Computed values

## LiY2Cu2 (space group P4/mbm), 2 GPa
HSE06 results
cell volume per atom: 21 Å³/atom

## delafossite PdCoO2, uniaxial [0001] strain of -1%
PBEsol+U results
electronic DOS in a window of about ±0.2 eV centered on the Fermi energy: 0.117 states/eV per atom
strain energy per atom: 1.640 meV/atom
uniaxial stress (tension positive): -5.264 GPa

## PdCo3SiGe3 (space group Cm), (100) plane strained biaxially by -1.6%
r2SCAN results
electronic DOS in a window of about ±0.2 eV centered on the Fermi energy: 0.485 states/eV per atom
strain energy per atom: 4.448 meV/atom
average in-plane stress (σxx + σyy)/2 (tensile > 0): -3.471 GPa

## B2 CuTi (space group Pm-3m)
WC results
electronic DOS in a window of about ±0.2 eV centered on the Fermi energy: 0.865 states/eV per atom
average vF: 2.909 10⁵ m/s
spin polarisation of the electronic states near the Fermi level: 1.53 %
largest on-site spin moment: 0.483 μB